Calculated properties

| Compound | Space group | Case | experiment | Functional | Remark | Result |
|---|---|---|---|---|---|---|
| TiV₃ | P4/nmm | (001)-oriented surface | - | PBEsol | - | surface energy σ 1.5 J/m² |
| MgHgGe₂P₄ | I-4 | (211)-oriented surface | - | r²SCAN+rVV10 | - | surface energy σ 0.9 J/m² |
| SmMn₂ | Cmcm | - | - | r²SCAN+DMFT at 600 K with a fixed double counting, paramagnetic, with an assumed rate for phonons | - | DMFT-calculated specific electrical resistance at 600 K 138 uOhm cm; paramagnetic DMFT Seebeck coefficient at 600 K 5 μV K⁻¹ |
| NaTa₃N₅ | C2/m | spin-restricted | - | r2SCAN | - | formation energy -1.2 eV per atom |
| CuGaSeS | I2₁2₁2₁ | (101)-oriented surface | - | r2SCAN | - | surface energy σ 0.5 J/m² |
| Na4As3 | Cmcm | - | - | r²SCAN+rVV10 | - | G-modulus 18 GPa; E 44 GPa |
| Nb6RhPd | P4/mmm | - | - | r²SCAN, for the best-conducting or the mean polarisation | above a zero of ε1 at 0.69 eV that is too damped to count | lowest plasmon energy (best-conducting or mean polarization) 10.65 eV |
| Ba₂CeAg₂S₅ | C2/m | - | - | a photodiode's simulation (drift-diffusion, with HSE06's gap and carriers and r²SCAN+rVV10's spectrum) | - | efficiency-bandwidth product 0.00 GHz; QE at 850 nm 0.00 % |
| Cu₂CdSiSe₃S | Cm | - | - | r2SCAN | - | calculated band gap 0.9 eV |
| CaTe | F-43m | - | CaTe (B1, Fm-3m): formation enthalpy = -263.6 kJ/mol (298.15 K) | HSE06 | - | formation energy -1.6 eV per atom |
| Li4ReO5 | I4/m | - | - | r2SCAN | - | G-modulus 69 GPa; E 164 GPa |
| Ti5Te4 | I4/m | (310) surface | - | r²SCAN+rVV10 | - | surface energy σ 0.6 J/m² |
| Sr₂BeSi₂O₇ | P-42₁m | - | - | r2SCAN | - | formation energy -3.2 eV per atom |
| InTi3N2 | P63/mmc | spin-orbit: if heavy | - | r2SCAN | - | 300 K resistivity of 8-nm-wide square nanowires from r2SCAN, corrected for spin-orbit interaction where applicable 95.9 uOhm cm |
| CoIn₄ | Im-3m | - | - | G₀W₀@r²SCAN | - | excited-electron lifetime at 2 eV from one-shot GW 5.8 fs; inelastic mean free path (IMFP) of 2 eV electrons from G₀W₀ 6.5 nm; inelastic mean free path (IMFP) of 5 eV electrons from G₀W₀ 2.9 nm; quasihole lifetime at 2 eV from one-shot GW 5.3 fs; G0W0 hole inelastic mean free path at 2 eV 1.9 nm |
| Ba4Hf3TiO12 | P4/mmm | - | - | r2SCAN | - | mass density 7.78 g/cm3; energy relative to competing phases 10 meV atom⁻¹; E_coh 6.88 eV per atom |
| Ni2GeO4 | Fd-3m | - | - | r2SCAN | - | mean linear thermal expansion coefficient at 300 K within the full quasi-harmonic approximation (r2SCAN) 6.1 ppm/K; fraction of the positive contribution to thermal expansion canceled by modes with negative Grüneisen parameters at 300 K (r2SCAN) 0.00 %; average linear TEC mismatch vs. 11 × 10⁻⁶/K between 300 and 1000 K (r2SCAN) 3.52 ppm/K |
| CaY2Se2S2 | P2/m | - | - | Boltzmann equation in r²SCAN+rVV10 | - | wave-like tunneling fraction of the lattice thermal conductivity at 300 K from the Boltzmann transport equation with r2SCAN 1.93 %; ratio of κL in the most conductive direction to that in the least conductive at 300 K (Boltzmann transport, r²SCAN) 2.07; lattice thermal conductivity along the least conductive direction at 300 K (BTE, r2SCAN) 3.93 W m-1 K-1; average phonon linewidth-to-frequency ratio at 300 K from the Boltzmann transport equation with r2SCAN 0.96 %; r²SCAN+rVV10 κl,avg at T = 300 K 6.28 W m-1 K-1 |
| Mg₅VO₆ | C2/m | - | - | r2SCAN | - | volume 9 Å3/atom |
| CaTh₄Bi₅ | Immm | (105)-oriented surface | - | r2SCAN | - | workfunction 3.6 eV |
| Ti4NiC2 | Cmcm | (023) surface, no spin | - | r2SCAN | - | workfunction 3.9 eV |
| MoAlB MAB phase | - | - | - | r²SCAN, from the optical spectrum | - | free-carrier plasma frequency ωp 3.13 eV |
| stannite CuZn₂InS₄ | I-42m | (110)-oriented surface | - | r2SCAN | - | surface energy σ 0.5 J/m² |
| Ti₁₃Ni₂ | P-1 | - | - | r²SCAN+rVV10 | - | mass density 5.11 g/cm3; energy relative to competing phases 42 meV atom⁻¹; E_coh 4.98 eV per atom; density of states at the Fermi energy 1.03 per eV per atom |